Calculated properties

Task: estimate the r2SCAN+rVV10 with HSE06 band edges result for iron replacing zinc (Fe_Zn) in Zn3HgSe4 (Pmn2_1) (Wyck. 2a, frac. coords. 0 0.83 0.49) (remark: further charges may be stable).
Answer: N_unpaired (q = +1) 5 and N_unpaired (q = 0) 4